First-principles data

PET-OMat-S (machine-learned potential) gives SrAg4Zn in P-6m2 a cell volume per atom of 22 Å^3/atom.
DFT-HSE06 predicts that orthorhombic Pb3ZnSe2Te2 in No. 38 has a calculated E_gap of 1.0 eV.
MACE-MPA-0+D3(BJ) (machine-learned potential) predicts that trigonal RbCdIrBr6 in No. 149 has a cell volume per atom of 35 Å^3/atom.
DFT-r2SCAN gives YSi2 in P6/mmm (+2.4% shear strain between [0001] and [1-100]) (remark: without LO-TO splitting) a highest optical phonon frequency at Γ of 405 cm⁻¹.
DFT-PBEsol predicts that hexagonal Al3NP2 in No. 186 has an isotropic shear modulus μ (Hill approximation) of 46.33 GPa, a modulus of elasticity (Hill average) of 120.8 GPa, a C11 of 159.1 GPa, a C12 of 70.91 GPa, a C13 of 62.54 GPa and a C33 of 219.2 GPa.
DFT-r2SCAN gives orthorhombic HfZrTi2Ta4Ge4 in No. 38 a near-Fermi-level density of states (DOS, window half-width ≈ 0.4 eV) of 0.507 states/eV per atom and a Γ-point frequency of the computational cell's topmost phonon branch of 267.7 cm⁻¹.
r2SCAN+D3(BJ) gives triclinic AuInTe2 in No. 1 a ΔE_f of -0.2 eV/atom.
DFT-r2SCAN gives BaAu2SiSe2Te2 in C2 (remark: without LO-TO splitting) a highest optical phonon frequency at Γ of 394 cm⁻¹.
DFT-r2SCAN gives monoclinic Hf2Pt2ZnHg in No. 12 a cell volume per atom of 18 Å^3/atom.
DFT-PBEsol gives tetragonal NaBaNb2O6 in No. 123 a cell volume per atom of 13 Å^3/atom.
DFT-PBEsol gives monoclinic Li6H5F in No. 12 a calculated E_gap of 3.7 eV.
optB88-vdW predicts that rhombohedral LaHBr2 in No. 160 has a ΔE_f of -1.9 eV/atom.
PET-OMAD-S (machine-learned potential) predicts that Ta3AlC2 MAX phase (under uniaxial strain of +1% in the [0001] direction) has a lowest Γ-point phonon frequency excluding acoustic modes (imaginary reported as negative) of 46.29 cm⁻¹.
DFT (LDA) predicts that tetragonal ZnIn2SnP4 in No. 121 has a C13 of 57.06 GPa, a C33 of 109.7 GPa, a C44 of 50.98 GPa, a Poisson's ratio (Hill) of 0.278, a polycrystalline P-wave velocity of 5.110 km s⁻¹ and a S-wave velocity of the polycrystalline material of 2.834 km s⁻¹.
DFT-HSE06 gives tetragonal KInF2Cl2 in No. 123 a ρ of 3.030 g/cm^3, a ⟨d_NN⟩ of 2.435 angstrom, a lattice parameter a of 4.192 angstrom, a lattice parameter c of 8.195 angstrom and a ⟨d⟩ from the K site to its 8 NNs of 3.382 angstrom.
DFT-PBEsol predicts that Ag5Cu3 in P4/mmm has a B_0 of 132 GPa.
DD-RSH-CAM gives Sr4SSe3 in P4/mmm a calculated E_gap of 3.8 eV.
r2SCAN+rVV10 predicts that perite PbBiO2Cl (remark: doubtful: it includes the strain energy of another functional's geometry) has a ΔE_f of -1.5 eV/atom.
r2SCAN+rVV10 gives tetragonal Na3H2At in No. 139 (biaxial ε_∥ = -1%, (001) plane) a calculated lowest direct bandgap of 4.230 eV.
DFT (LDA) gives ZnTiN2 in I-42d (remark: doubtful: it includes the strain energy of another functional's geometry) a ΔE_f of -1.1 eV/atom.
MACE-MPA-0 (machine-learned potential) predicts that tetragonal ZrVNi2Ge4 in No. 99 (remark: without LO-TO splitting) has a highest optical phonon frequency at Γ of 254 cm⁻¹.
optB88-vdW gives rhombohedral Ge4P5N3 in No. 146 a cell volume per atom of 16 Å^3/atom.
DFT-PBEsol gives La4Ti2MgZnN2 in I4/mmm a near-Fermi-level density of states (DOS, window half-width ≈ 0.2 eV) of 0.962 states/eV per atom, a spin polarisation of the electronic states near the Fermi level of 13.98 %, an isotropic shear modulus μ (Hill approximation) of 42.30 GPa, a modulus of elasticity (Hill average) of 106.8 GPa, a C11 of 95.19 GPa and a C12 of 57.50 GPa.
OFR2 gives cubic TaFe4Pd in No. 216 a cell volume per atom of 12 Å^3/atom.